A C atom (bonded to 3 H and C; one of 3 alike) of intact adsorbed tBuCOOH on bare Mo(110) (coverage 0.89 per nm²) was studied in RPBE ΔSCF on r²SCAN+rVV10 geometries (remark: not checked against measurements), where its core-level C 1s binding-energy shift (relative to C bonded to 3 H and C in gaseous tBuCOOH, after adding the adsorbate-free surface's work function) equals -1.38 eV.

gaseous SiCl2(SMe) (name: dichloro(methanethiolato)silicon) was studied in ωB97M-V//ωB97X-D3(BJ), where its ΔE for cation relaxation from the neutral equilibrium structure equals -1.20 eV and its energy of the optimised anion relative to the vertically formed anion equals -1.00 eV.

the aqueous cleavage of the Ge-H bond of GeH(GeH3)2-H (a cluster model of germanium) by OH⁻ (no further explicit waters, etchant at 1 mol/L, direct path with no adduct) was studied in PBE0-D3(BJ)/SMD//B3LYP-D4 (remark: this method missed its lab check; rough, as its top isn't a saddle; with so few waters the separated reactants lie too high, so the etchant seems too reactive; ωB97M-V's barriers for Ge and SiGe are far above those from measured etch rates), where its effective activation Gibbs energy at 25 °C (maximum rise above the lowest preceding minimum, reactants included) equals 82.9 kJ/mol and its log10 of the reaction rate per bond in 1/s from the Eyring equation at 25 °C with 1 M etchant equals -1.7.

Within ωB97M-V/SMD//B3LYP-D4 with no outer waters, [In(C$_{7}$H$_{5}$O$_{3}$)(OH)(H$_{2}$O)$_{4}$]⁺ dissolved in water (octahedral, singlet, ligand bound by 1 carboxyl O, protonated at phenolic O; ligand, in any protonation state: salicylate) is found to have a HOMO energy of -8.741 eV, a lowest unoccupied molecular orbital (LUMO) energy (state may be diffuse) of 0.114 eV, a gas-to-solution transfer energy (continuum solvent model) of -379.2 kJ/mol and a total dipole moment (COM origin) of 14.34 D.

Within PBEsol on r²SCAN geometries, the intrinsic SF on (111) in random-alloy ZB ZnSe$_{0.75}$S$_{0.25}$ (without solute segregation) (remark: the same calculation in r2SCAN missed its lab check) is found to have an areal fault energy of 17.0 mJ/m².

Within rev-vdW-DF2, the splitting of an adsorbed NHNH molecule into 2 NH adspecies on Ir(111) (remark: not checked against measurements) is found to have a reaction energy for separately adsorbed reactants and products of -1.52 eV.

Within HSE06-D3(BJ)//r²SCAN+rVV10, the etch reaction AlF3(s) + 2 H2(g) → AlH2F(g) + 2 HF(g) of bulk AlF3 in R-3c (remark: only r2SCAN+rVV10 has a lab check's verdict) is found to have an energy change of the overall reaction per etched atom of 6.25 eV.

Within HSE06 + transition-state theory with a kT/h prefactor, a Si dangling bond (backed by two Ge and one Si) near the interface of HfO2/SiO2 on Si0.75Ge0.25(001) strained to Si (0.6 Å into the Si0.75Ge0.25 from interface 4, the lower (001) face of Si0.75Ge0.25 against SiO2, total charge 0, reaction: Si-H → H in one of that atom's back bonds) (remark: one path at one site in one model; this method missed its lab check) is found to have a log10 of the ZPE-corrected forward rate constant in s⁻¹ at 125 °C of -6.1, a log10 of the ZPE-corrected forward rate constant in s⁻¹ at 400 °C of 1.9, a log10 of the backward rate constant in s⁻¹, including ZPE correction, at 125 °C of 10.4 and a log10 of the backward rate constant in s⁻¹, including ZPE correction, at 400 °C of 11.7.

bond scission in a free GeCl$_{3}$(NC$_{4}$H$_{8}$) molecule to form GeCl$_{3}$ and NC$_{4}$H$_{8}$ (ligand: pyrrolidino) was studied in PBE0-D3(BJ)//ωB97X-D3(BJ) (remark: not checked against measurements), where its BDE(0 K) equals 2.88 eV.

Within PBE0-D3(BJ)//ωB97X-D3(BJ), the gas-phase dissociation NHEt → NEt + H (parent molecule: ethylaminyl radical) (remark: not checked against measurements) is found to have a BDE(0 K) of 3.56 eV.

Within PBE0-D3(BJ)//ωB97X-D3(BJ), the gas-phase ion-pair formation e⁻ + GaMe2(NHMe) → GaMe2⁻ + NHMe⁺ (rearranged) + e⁻ (remark: not checked against measurements) is found to have a thermodynamic threshold (T = 0 K) of 8.74 eV.

Within ωB97X-D3(BJ), gaseous HfCl2Br (name: bromodichlorohafnium) is found to have a mode 1 harmonic frequency (6 modes sorted low to high) of 47 1/cm, a mode 2 harmonic frequency (6 modes sorted low to high) of 69 1/cm, a mode 3 harmonic frequency (6 modes sorted low to high) of 84 1/cm, a mode 4 harmonic frequency (6 modes sorted low to high) of 266 1/cm, a mode 5 harmonic frequency (6 modes sorted low to high) of 384 1/cm and a mode 6 harmonic frequency (6 modes sorted low to high) of 395 1/cm.

A C-on-O substitution ($\mathrm{C_{O}}$) in HfZrO$_{4}$ in P-1 (ordered alloy, Wyckoff 2i, site environment 1 Hf + 2 Zr + 1 O, d$_{avg}$ = 2.20 Å) was studied in DD-RSH-CAM, where its (4+/3+) defect level above the top of the valence band equals 3.25 eV, its (4+/3+) defect level below the bottom of the conduction band equals 3.26 eV, its (3+/1+) defect level above the top of the valence band equals 3.71 eV and its (3+/1+) defect level below the bottom of the conduction band equals 2.81 eV.

Within RPBE//rev-vdW-DF2, *CH$_{3}$CCH$_{2}$ → *CH$_{2}$CCH$_{2}$ + *H on the Al/Ir-terminated IrAl(110) facet is found to have an activation energy from the adsorbed reactant of 0.89 eV.

gaseous B2H6⁻ (doublet, rearranged, anion of: diborane) was studied in ωB97X-D3(BJ) (remark: the ion is at best metastable), where its interatomic distance d(B-B) equals 2.086 Å and its shortest B–H distance equals 1.216 Å.

Within ωB97X-D3(BJ), gaseous Ni(O)H⁻ (triplet, anion of: hydridooxonickel) is found to have a mode 1 harmonic frequency (4 modes sorted low to high) of 312 1/cm, a mode 2 harmonic frequency (4 modes sorted low to high) of 313 1/cm, a mode 3 harmonic frequency (4 modes sorted low to high) of 872 1/cm and a mode 4 harmonic frequency (4 modes sorted low to high) of 1575 1/cm.

Within r2SCAN, wurtzite GaN with Sc on 16.7% of the cation sites ((0001) film at -3% biaxial strain, one quasi-random Ga40Sc8N48 cell) (remark: not checked against measurements) is found to have a lattice constant a of 3.145 Å and a c-axis lattice parameter of 5.318 Å.

Within HSE06, near-interfacial H_i defect in an a-Al$_{2}$O$_{3}$/a-InGaZn$_{4}$O$_{7}$ stack (site in a-InGaZn$_{4}$O$_{7}$ at 3.9 Å from interface no. 2, bound to 1 O in the +1 state and to 1 In plus 1 Zn in the -1 state) (remark: one site in one model; includes a wider rearrangement of the stack; its depth differs with its charge; this method missed its lab check) is found to have an effective correlation energy U_eff at charge state 0 of -3.64 eV.

Within r2SCAN, an O atom (neighbours Zn at 1.91 Å (which has 3 O), Ga at 1.93 Å (4 O), Zn at 2.12 Å (4 O), In at 2.26 Å (5 O); 2.48 Å from the defect) at an O vacancy (charge +2; the missing O was bonded to 2 In and 1 Zn; nearest metals In at 2.2 Å, In at 2.4 Å, Zn at 2.6 Å, Zn at 3.7 Å and Zn at 3.7 Å) in amorphous InGaZnO4 of low density (5.53 g/cm³) (remark: such values missed their lab check; a learned potential made the glass) is found to have a nuclear quadrupole coupling constant C_Q of ¹⁷O of 2.69 MHz and an asymmetry parameter of the nuclear quadrupole interaction of 0.75.

The initial uptake of HfCl4 after the inhibitor p-toluidine (100 Pa; a full layer wherever it stays) on clean W(110) vs. a-Si$_{3}$N$_{4}$, σ(NH$_{2}$) = 4.3 nm⁻², σ(NH) = 4.3 nm⁻² (p$_{precursor}$ = 10 Pa) was studied in transition-state theory on rev-vdW-DF2//r²SCAN+rVV10 (no better than guessing on published processes) (remark: this method missed its lab check on sticking probabilities; first steps on ideal surfaces, not a film's selectivity; one patch of a glass that a learned potential made; the limits are for a further step that takes 1 s or no time; the slab has a lower form; this approach missed its lab check on selectivity; uptake on Si3N4 may be too high), where its lower estimate of log10 of the relative uptake rate, W(110) vs. Si$_{3}$N$_{4}$, at T = 150 °C equals -12.0, its lower estimate of log10 of the relative uptake rate, W(110) vs. Si$_{3}$N$_{4}$, at T = 250 °C equals -11.1, its lower estimate of log10 of the relative uptake rate, W(110) vs. Si$_{3}$N$_{4}$, at T = 350 °C equals -10.1, its upper bound for the uptake rate on W(110) relative to that on Si$_{3}$N$_{4}$, as log10, at 150 °C equals -5.4, its upper bound for the uptake rate on W(110) relative to that on Si$_{3}$N$_{4}$, as log10, at 250 °C equals -5.4 and its upper bound for the uptake rate on W(110) relative to that on Si$_{3}$N$_{4}$, as log10, at 350 °C equals -5.3.

Within r²SCAN+rVV10, Cl substituting for Co at the coincidence interface of Si-terminated CoSi2(111) with two sheets of graphene (most stable site, one solute atom per 1.10 nm², matched at 3:7 surface cells, rotated by 10.9°, graphene strained by 0.1% and 0.1%) (remark: an idealized interface, with no sites tried inside the graphene) is found to have a minimum Cl-Si distance from the solute of 2.29 Å, a minimum Cl-C distance from the solute of 2.87 Å, a Bader charge on the Cl solute atom of -0.74 e, a Hirshfeld-projected local moment on the Cl impurity atom of 0.00 μB and a Voronoi volume of the Cl solute of 20.4 Å³.

Within rev-vdW-DF2 with HSE06 band edges, Sb on Cu's site in Cu2O in Pn-3m (with the pure elements as reservoirs) (remark: not converged with the cell's size; not checked against measurements) is found to have a midgap formation energy of 1.26 eV and an equilibrium charge state for a mid-gap Fermi level of 1 e.

Bis(cyclopentadienyl)cobalt adsorbed on pristine W(110) (1.13 nm² surface unit cell, gas-phase pressure of 10 Pa) was studied in transition-state theory on r²SCAN+rVV10 (remark: the adsorbed molecule has a nearly broken bond), where its log10 of the equilibrium fractional coverage of the molecular (non-dissociated) precursor state at 250 °C, ignoring its reactions equals 0.0.

Within harmonic transition-state theory on r²SCAN+rVV10//rev-vdW-DF2, CHCCHCHC* dissociation into CCHCHC* and CH* on the Al-terminated θ-CuAl$_{2}$(001) surface (remark: the same calculation in rev-vdW-DF2 missed its lab check on barriers; the surface itself rearranges) is found to have a log10 of the rate constant of the forward reaction in s⁻¹ at 200 °C of -4.1, a log10 of the rate constant of the forward reaction in s⁻¹ at 300 °C of -1.1, a log10 of the rate constant of the forward reaction in s⁻¹ at 400 °C of 1.0 and a log10(k$_{rev}$/s⁻¹) at 300 °C, per site at unit coverages of 2.7.

Within r2SCAN, a Zn atom (bonded to 4 O; 3.63 Å from the defect) at an O vacancy holding one H (charge +1; as H on metal; the missing O was bonded to 3 In and 1 Zn; nearest metals In at 2.1 Å, In at 2.3 Å, Zn at 2.3 Å, In at 2.4 Å and Zn at 3.2 Å) in amorphous In-Ga-Zn-O (In:Ga:Zn = 4:2:3) (remark: not checked against measurements; a learned potential made the glass; without the cell's charged background, about 0.2 eV higher per unit of positive charge; with the core hole its sign may differ) is found to have a Zn 1s binding energy shift without final-state effects, relative to the Zn average in the defect-free film of 0.32 eV and a change in the atom's initial-state Zn 1s binding energy on introducing the defect of 0.03 eV.

Within r²SCAN+rVV10, the reaction O-AlMe2* + O3 → O-AlMe(OOOMe)* (oxidant's insertion; following O-H* + AlMe3 → O-AlMe2* + CH4; the grafted Al is bonded to one O and one OH of the surface) on OH-terminated α-Al$_{2}$O$_{3}$(0001) with a bridging-OH coverage of 15.3 per nm² (in-plane supercell area 1.37 nm²) (remark: not checked against measurements; its electronic state is in doubt; the surface has already gained unpaired spins) is found to have an energy of adsorption before reaction, with negative values for bound states of -1.60 eV.

Within RPBE on rescaled r²SCAN geometries, an additional F atom in a-WN (for 50% equilibrium filling of the most stable site under ideal F$_{2}$ gas, averaged over the simulated samples) (remark: not checked against measurements; a cell of the glass isn't fully settled; a learned potential made the glass) is found to have a decadic logarithm of the 25 °C gas pressure in bars of -61.4, a decadic logarithm of the 100 °C gas pressure in bars of -47.2 and a decadic logarithm of the 400 °C gas pressure in bars of -22.3.

the gas-phase insertion pathway from BCl$_{3}$ + SiF$_{2}$ to BCl$_{2}$SiClF$_{2}$ was studied in CCSD(T)//ωB97X-D3(BJ) (remark: the same calculation in ωB97M-V missed its lab check on activation energies), where its activation enthalpy at 298 K relative to the separated reactants on the singlet surface equals 20.6 kJ/mol.

Within rev-vdW-DF2, cyclo-[CH$_{2}$CH$_{2}$CH$_{2}$CH$_{2}$CH$_{2}$CH] on Si-terminated Mo$_{3}$Si(110) is found to have a shortest C-Si distance (adsorbate C, surface Si) of 1.96 Å and a longest intra-adsorbate C-C bond length of 1.54 Å.

Within HSE06-D3//r²SCAN+rVV10, adsorbed ZrCl$_{4}$ on clean MgO(100) (molecular adsorption, coverage 0.71 nm⁻²) (remark: not checked against measurements; a bond of the surface opens) is found to have an adsorption energy, defined as E(adsorbate/surface) − E(surface) − E(free adsorbate) of -2.95 eV.

Within scalar-relativistic r²SCAN, an isolated neutral Zn–Bi atom pair (lowest-energy state found, with respect to the isolated atoms) (remark: not checked against measurements) is found to have an interaction energy at a separation of 0.35 Å of 8672.0 eV, an interaction energy at a separation of 0.4 Å of 5975.9 eV, an interaction energy at a separation of 0.45 Å of 4235.0 eV, an interaction energy at a separation of 0.5 Å of 3033.5 eV, an interaction energy at a separation of 0.6 Å of 1604.1 eV and an interaction energy at a separation of 0.7 Å of 909.0 eV.

Within rev-vdW-DF2//r²SCAN+rVV10, the etch step (*GeH)(*Si)2SiF + HF(g) + H2O(g) → (*Si)2SiF2 + *GeH2 + H2O(g) (HF breaking the Si-Ge dimer bond, with H2O as the proton's relay) on Si0.5Ge0.5(100)-(2×1), with one H on each dimer atom (at the Si that starts bonded to F at 1.62, Si at 2.35, Si at 2.36 and Ge at 2.46 Å, whose 2.46 Å bond breaks, 1.22 nm² cell) (remark: not checked against measurements; one random arrangement of the alloy) is found to have an energy change on co-adsorbing the two unreacted molecules (negative means bound) of -0.79 eV, a reaction energy from separated reactants to separated products of -1.35 eV, a ΔE (separated reactants → adsorbed products) of -1.53 eV and a desorption energy of the gas-phase product of 0.19 eV.